crystal  symmetry  functional  bulk modulus B_0 [GPa]
BaMoAsO₆  P3̄1c, no. 163  PET-OMat-S (machine-learned potential)  95
Ga₅PAs₂Sb₂  I4̄m2, no. 119  GGA-PBEsol  63
Ag₈Ga  I4/mmm, no. 139  MACE-MPA-0 (machine-learned potential)  77
AlS₂  P1̄, no. 2  rev-vdW-DF2  23